First-principles data

Crystal  Symmetry  Method  Minimum W–O interatomic distance [Å]  Minimum Mg–O interatomic distance [Å]  Minimum Eu–O interatomic distance [Å]  Minimum Sr–O interatomic distance [Å]
SrEuMgWO$_{6}$  F-43m  r2SCAN meta-GGA  1.92  2.03  2.79  2.79